Task: estimate the DFT (r2SCAN) result for orthorhombic RuCoPtPd [Pmmm].
Answer: magnetic moment per atom 1.16 μ_B/atom